TASK predicts that interstitial O near the interface of amorphous Al2O3 on amorphous In3GaZn2O8 (2.5 Å into the amorphous In3GaZn2O8 from interface 2, bonded to 1 Ga + 2 In + 1 Zn at charge +1, bonded to 3 In + 1 Zn at charge -2) (remark: one site in one model; one charge is only metastable; the glass itself may hold the carrier; the defect moves or rebonds away from this site; the same calculation in HSE06 missed its lab check) has a (+1/0) charge transition level above the a-In3GaZn2O8 VBM of -0.04 eV.

HISS predicts that V_O with added S near the a-HfO2/a-In3GaZn2O8 interface (within non-crystalline HfO2, 0.1 Å from interface no. 1) (remark: one site in one model; the defect moves or rebonds away from this site; includes a wider rearrangement of the stack; its depth differs with its charge; the same calculation in HSE06 missed its lab check) has a (+6/+4) charge transition level above the a-In3GaZn2O8 VBM of 1.68 eV and a (+4/0) charge transition level above the a-In3GaZn2O8 VBM of 2.17 eV.